* LaAuGaAl2, (100) film, about 9 Å thick ({100} on the underlying tetragonal axes): BEEF-vdW E_vac − EF 4.19 eV
* MgNbOsGa (space group F-43m), (110) surface, 6.6 Å film: HISS+SOC (remark: doubtful) E_vac − EF 4.30 eV
* tetragonal Ti₃Mo₂Al (space group P4/mmm), (110) slab, 9.1 Å thin film: DFT-HSE06 E_vac − EF 4.63 eV
* cubic MgRuNiGa (space group F4̄3m), (110) slab, 6.3 Å thin film: optB86b-vdW E_vac − EF 4.52 eV